Simulation summary

With PBEsol, we obtain for As2InSe4Cl in C2/m a lowest ω_opt(Γ) (< 0 if imaginary) of -45.82 cm^-1.